First-principles data

Task: estimate the AM05 result for rhombohedral HgZnSSe (No. 160) (remark: doubtful: so small a gap may close between the k-points).
Answer: calculated energy band gap 0.05 eV

Q: What does DFT (PBEsol) give for orthorhombic InSbSeTe2 (No. 44) (+2.4% biaxial strain in the (001) plane, other dimensions held)?
A: The mean distance to the closest neighbouring atom is 3.008 Å, the min. In–1NN distance is 2.984 Å and the distance from In to its farthest first-shell neighbor is 3.239 Å.

Task: estimate the DFT (PBE) result for tetragonal PTO (No. 99) (-1.5% uniaxial strain along [110]).
Answer: strain energy Es 1.654 meV atom⁻¹ and uniaxial stress (tension positive) -2.547 GPa

Task: estimate the rev-vdW-DF2 result for hexagonal HgSnSeTe (No. 187).
Answer: heat of formation -0.05 eV per atom

Q: What does TPSS give for rhombohedral ordered Sn0.3Si0.7 (No. 160) (+1.5% biaxial strain in the (0001) plane)?
A: The mean density of states in a window of roughly ±0.2 eV centred on EF is 0.038 states/eV per atom.

Task: estimate the DFT (PBEsol) result for tetragonal MgPbO2 (No. 129).
Answer: hole conductivity effective mass (directional harmonic mean) 1.035 mₑ

Task: estimate the revPBE result for orthorhombic Hf2AlN3 (No. 71) (at 12 GPa).
Answer: mean density of states in a window of roughly ±0.2 eV centred on EF 0.223 states/eV per atom

Task: estimate the DFT (PBE) result for a 2D form of AuInS2 (on the lattice of AuInSe2).
Answer: mean distance to the closest neighbouring atom 2.549 Å, thickness between the outermost atoms 3.398 Å and mean first-shell distance at the S site 2.574 Å